AM05+SOC run on L12 CrNi3, uniaxial ε_[001] = +2%, ε⊥ = 0 finished: magnetization M = 0.54 Bohr magnetons per atom
PBEsol run on L10 MnNi (space group #123) finished: magnetization M = 2.15 Bohr magnetons per atom